{"compound": "neutral Ca atom interacting with a neutral Bi atom in vacuum", "system": "lowest electronic state found, positive if the Bi end is positive", "method": "scalar-relativistic r2SCAN", "dipole moment μ at an interatomic distance of 1.3 Å [D]": -5.70, "dipole moment μ at an interatomic distance of 1.4 Å [D]": -2.13, "dipole moment μ at an interatomic distance of 1.5 Å [D]": -2.15, "dipole moment μ at an interatomic distance of 1.6 Å [D]": -2.02, "dipole moment μ at an interatomic distance of 1.8 Å [D]": -2.73, "dipole moment μ at an interatomic distance of 2 Å [D]": -5.07}
{"compound": "a bilayer of α-In2Se3-type In2S3 (fourfold side down) on α-In2Se3-type In2S3 (fourfold side up) sliding from AcBbA BcCaB to AcBbA CaAbC stacking", "system": "sites lettered from the bottom, anions in capitals", "method": "rev-vdW-DF2", "remark": "not checked against measurements; a layer's own planes slip at some shifts, so it may keep its form only by symmetry; sensitive to the choice of valence shells; a change to the β form may be easier than sliding", "E_barrier for interlayer sliding [meV per unit cell]": 20.11, "barrier height per unit area along the sliding path [meV/Å²]": 1.534}
{"compound": "non-crystalline InGaZnO4 formed by cooling at 270 kelvin per picosecond", "system": "Ga atom (bonded to 4 O; 3.84 Å from the defect) at interstitial H (charge -1; as a hydroxyl; nearest metals Zn at 2.5 Å, In at 2.7 Å, Ga at 2.9 Å, In at 3.0 Å and In at 3.0 Å)", "method": "r2SCAN", "remark": "such values missed their lab check; a learned potential made the glass; it may ionize in a larger cell; metals trap two of the electrons, and in HSE06 such forms are almost never as stable as charge +1", "gallium-71 quadrupolar coupling C_Q [MHz]": 14.7, "quadrupole asymmetry parameter η": 0.06}
{"compound": "amorphous In-Ga-Zn-O (In:Ga:Zn = 2:1:1)", "system": "O atom (bonded to 2 In and 2 Zn at 2.06 to 2.16 Å), defect-free, quenched sample 2", "method": "HSE06 on r2SCAN geometries", "remark": "such values missed their lab check; a learned potential made the glass", "C_Q (e²qQ/h) of ¹⁷O [MHz]": -2.52}
{"compound": "S substituting for Al at the coincidence interface of Al-terminated θ-CuAl2(001) with Ti(0001)", "system": "substituting for Al 1.2 Å from the interface plane, towards the Ti, one solute atom per 1.08 nm², matched at 3:15 surface cells, rotated by 15°, Ti strained by 0.1% and -3.6%", "method": "r2SCAN", "remark": "not checked against measurements; an idealized interface, with no sites tried inside the Ti; the partner has distorted; the host has moments that may be an artifact; the interface was relaxed in a higher electronic state; an atom of the other material was displaced; the solute relaxes over 1 Å off that site", "segregation energy from substitutional solution in the CuAl2 bulk (negative when the solute is bound) [eV]": -2.57}
{"compound": "Al3Zr", "space_group": "I4/mmm", "system": "randomly placed Al atoms on Zr sites, D023 structure, 5.8 per 100 lattice sites, or 23% of the Zr sites, atoms at rest, averaged over directions", "method": "LDA + Kubo-Greenwood on PBEsol geometries", "remark": "not checked against measurements", "residual (zero-temperature) resistivity [μΩ cm]": 105, "specific residual resistivity of the defects ρ_0/c [μΩ cm per % of sites]": 18}
{"compound": "amorphous SiO2 film surface with an areal OH density of 4.1/nm²", "system": "tetrakis(ethylmethylamido)hafnium adsorbed on a full inhibitor layer of (dimethylamino)trimethylsilane (bound by SiMe3(NMe2) + H* → SiC3H9* + C2H7N; 2.8 per nm²), 1.45 nm² cell", "method": "optB88-vdW//r2SCAN+rVV10", "remark": "not checked against measurements; one patch of a glass that a learned potential made; the slab has a lower form", "non-dissociative adsorption energy (negative if bound) [eV]": -1.07}
{"compound": "amorphous In-Zn oxide (In:Zn = 1:2)", "system": "In atom (bonded to 5 O; 3.92 Å from the defect) at an O vacancy (charge 0; the missing O was bonded to 1 In and 3 Zn; nearest metals In at 1.9 Å, Zn at 2.0 Å, Zn at 2.5 Å, Zn at 2.6 Å and Zn at 3.3 Å)", "method": "r2SCAN", "remark": "such values missed their lab check, which had only other elements; a learned potential made the glass; the structure isn't a minimum in HSE06; includes a lasting rearrangement of the glass; the sign means little, as η is near 1", "C_Q(¹¹⁵In) [MHz]": 170, "quadrupole asymmetry parameter η": 0.99}